Simulation summary

[PBEsol] alpha-quartz GeO2 [P3121], (0001) surface, 13.3 Å film: conduction band minimum below the vacuum level = 5.06 eV
[LDA] Cr3InO4Cl4, nanosheet (remark: doubtful): conduction band minimum below the vacuum level = 5.19 eV
[LDA] Bi3Sb3Se3Te5S, nanosheet (remark: doubtful): conduction band minimum below the vacuum level = 4.58 eV
[PBE0@PBE] Sn5GeSi6P12, sheet (remark: doubtful): conduction band minimum below the vacuum level = 3.58 eV